Calculated properties

## low-density amorphous InGaZnO$_4$ (5.53 g/cm³), Zn atom (bonded to 5 O; to 4 O without the defect; 2.90 Å from the defect) at interstitial H (charge +1; as a hydroxyl; nearest metals Zn at 2.3 Å, Ga at 2.4 Å, Zn at 2.8 Å, Zn at 2.9 Å and Zn at 3.1 Å)
LAK on r2SCAN geometries results
remark: such values missed their lab check; a learned potential made the glass
nuclear quadrupole coupling constant C_Q of ⁶⁷Zn: 20.3 MHz